Simulation summary

With r2SCAN meta-GGA, we obtain for Ni2P in P-62m a shear modulus μ of 43 GPa and a Young's modulus of 119 GPa.